According to DFT (r2SCAN), wurtzite SiGe (P63mc) has a relative total energy (P21 phase taken as zero) of 17.02 meV atom⁻¹. According to r²SCAN+rVV10, HZO (I41/a) (remark: doubtful: it includes the strain energy of another functional's geometry) has a relative total energy (P21 phase taken as zero) of 32.56 meV atom⁻¹. At the DFT (PBE) level, quartz (silica) (P3221) shows a relative total energy (P21 phase taken as zero) of 7.25 meV atom⁻¹.